Relaxed structures from a DFT study of a free-standing (100) film of 6 cation layers cut from antipolar orthorhombic (Pbca) Hf0.5Zr0.5O2; indexed on a 10.0 × 5.2 × 5.1 Å cell, Hf and Zr in alternate planes, at +3% biaxial strain, bare

They can include metastable forms, forms that only their symmetry keeps from distorting, and reference structures, such as a clean host or a free molecule. Many lattices were held, and may come from another functional. Learned potentials proposed many of the starting structures, and made any amorphous part.

A film (6 Hf, 24 O and 6 Zr atoms), relaxed in r2SCAN+rVV10:
36
Lattice="5.2153 0 0 0 5.3956 0 0 0 28.1" pbc="T T F"
O 4.813 3.671 7.02
O 2.197 4.464 7.031
Zr 3.186 3.088 7.99
Hf 0.582 5.006 8.081
O 4.536 1.237 8.764
O 1.901 1.413 8.767
O 1.751 3.975 9.458
O 4.375 4.07 9.457
Zr 3.115 0.265 10.191
Hf 0.503 2.403 10.189
O 1.267 0.795 11.184
O 3.888 1.892 11.165
O 0.579 3.479 11.957
O 3.177 4.609 11.981
Zr 3.943 2.932 12.949
Hf 1.339 5.125 12.95
O 0.07 1.262 13.774
O 2.656 1.39 13.778
O 2.536 3.96 14.325
O 5.165 4.088 14.322
Hf 1.267 2.428 15.15
Zr 3.878 0.234 15.15
O 2.027 0.782 16.142
O 4.644 1.911 16.119
O 1.339 3.493 16.915
O 3.933 4.591 16.935
Zr 4.706 2.963 17.909
Hf 2.103 5.102 17.911
O 0.855 1.278 18.642
O 3.446 1.373 18.643
O 3.285 3.936 19.335
O 0.705 4.111 19.332
Hf 2.024 2.309 20.018
Zr 4.635 0.391 20.11
O 3.01 0.976 21.08
O 0.409 1.767 21.069

A film (6 Hf, 24 O and 6 Zr atoms), relaxed in r2SCAN+rVV10:
36
Lattice="5.2153 0 0 0 5.3956 0 0 0 29.1" pbc="T T F"
O 3.081 2.037 6.998
O 0.496 4.702 6.998
Zr 4.457 0.631 7.761
Hf 1.844 3.33 7.808
O 0.342 2.18 8.538
O 2.95 4.884 8.526
O 5.102 0.03 9.729
O 2.459 2.747 9.75
Hf 0.955 1.554 10.513
Zr 3.573 4.273 10.519
O 2.464 0.399 11.328
O 5.068 3.058 11.305
O 0.165 0.768 12.382
O 2.776 3.507 12.405
Zr 4.286 2.298 13.196
Hf 1.681 5.009 13.21
O 2.755 1.139 14.022
O 0.173 3.824 14.011
O 5.07 1.542 15.078
O 2.436 4.252 15.089
Zr 3.539 0.382 15.904
Hf 0.928 3.067 15.89
O 2.444 1.913 16.719
O 5.048 4.569 16.694
O 0.145 2.281 17.772
O 2.757 5.019 17.795
Hf 1.655 1.127 18.587
Zr 4.252 3.802 18.581
O 0.15 5.329 19.35
O 2.723 2.652 19.371
O 2.267 0.502 20.563
O 4.874 3.193 20.574
Zr 3.368 2.052 21.339
Hf 0.765 4.747 21.292
O 4.743 0.645 22.102
O 2.113 3.376 22.102
